DFT results

Cu3Zn13 (Amm2)
functional: r2SCAN
orbital-resolved DOS at EF for Cu 3d (eV⁻¹ per Cu atom): 0.056
orbital-resolved DOS at EF for Zn 3d (eV⁻¹ per Zn atom): 0.005

AmCsLiO₃ (Cmcm)
functional: r2SCAN
mean net atomic charge of Cs from Bader analysis: 0.83 e
mean net atomic charge of Li from Bader analysis: 0.87 e
mean net atomic charge of Am from Bader analysis: 2.20 e
mean net atomic charge of O from Bader analysis: -1.30 e

Rh₇Te (Fm-3m)
functional: r2SCAN
C11: 369 GPa
C12: 188 GPa
C44: 143 GPa

NPtSc₂Ti (P4/mmm)
functional: r2SCAN
Sc 3d orbital occupancy per atom: 1.8
Sc 3d-band center vs. EF (occupied states): -2.38 eV
Ti 3d orbital occupancy per atom: 2.6
Ti 3d-band center vs. EF (occupied states): -2.10 eV
Pt 5d orbital occupancy per atom: 9.0
Pt 5d-band center vs. EF (occupied states): -3.25 eV

Li3AuO2 (P42/mnm)
functional: r2SCAN shifted to the HSE06 gap
real part of the refractive index at 589 nm with the electric field perpendicular to c: 2.13
refractive index at 589 nm for light polarized along c: 2.08

MgGaAlO4 (P4122)
functional: r2SCAN
linear pressure coefficient of Eg: 43.1 meV/GPa
calculated band gap volume deformation potential: -8.86 eV
calculated aV (lowest direct gap): -8.86 eV
hydrostatic bulk modulus: 206 GPa

CoIr5Al6 (Cmmm)
functional: r2SCAN
orbital-resolved DOS at EF for Co 3d (eV⁻¹ per Co atom): 0.29
orbital-resolved DOS at EF for Ir 5d (eV⁻¹ per Ir atom): 0.18
orbital-resolved DOS at EF for Al 3p (eV⁻¹ per Al atom): 0.087

Au₄Ba₂CaSn₃ (P-4m2)
functional: r2SCAN
reflectance at 450 nm: 50 %
reflectance at 550 nm: 55 %
reflectance at 633 nm: 54 %
reflectance at 650 nm: 54 %

Cl₂Cu₂O₅Te₂ (P-4)
functional: r2SCAN
formation energy per atom: -0.95 eV/atom

B₆FLiO₉ (Pna2₁)
functional: r2SCAN
electron effective mass m*: 1.20 m₀

Mn₂Pd₃ (I4/mmm)
functional: r2SCAN
ε2^inter(0.5 eV): 26
ε2^inter(0.75 eV): 31
ε2^inter(1 eV): 26
ε2^inter(1.25 eV): 34
ε2^inter(1.5 eV): 35
ε2^inter(2 eV): 31

CoFe₃Sc₂ (R-3m)
functional: r2SCAN
ε2^inter(0.5 eV): 29
ε2^inter(0.75 eV): 37
ε2^inter(1 eV): 54
ε2^inter(1.25 eV): 35
ε2^inter(1.5 eV): 38
ε2^inter(2 eV): 22

HgO₅PTl (C2/c)
functional: r2SCAN shifted to the HSE06 gap
long-wavelength index of refraction: 1.96
high-frequency dielectric constant: 3.83
RI at 589 nm: 2.02
birefringence in the long-wavelength limit: 0.186
birefringence Δn at 589 nm: 0.197
photon energy hν at the 1 per micron onset of direct absorption: 3.10 eV

Ca₃La₃Si₄ (Amm2)
functional: r2SCAN
unscreened plasma energy of the conduction electrons: 1.62 eV
lowest principal unscreened plasma frequency: 1.15 eV
lowest plasmon energy ħω_pl: 12.72 eV
solar energy absorption of an opaque layer: 54 %
visible light transmittance of a 10 nm film: 26 %
spectral width of the hyperbolic regime: 0.00 eV

Mg(IO3)Cl (Cmce)
functional: r2SCAN+rVV10
mean net atomic charge of Mg from Bader analysis: 1.77 e
mean net atomic charge of I from Bader analysis: 2.74 e
mean net atomic charge of Cl from Bader analysis: -0.79 e
mean net atomic charge of O from Bader analysis: -1.24 e

Ac₂Hf₃K₂O₁₀ (I4/mmm)
functional: r2SCAN
hole effective mass in the ab plane: 8.6 m₀
effective mass of holes in the c direction: 3.9 m₀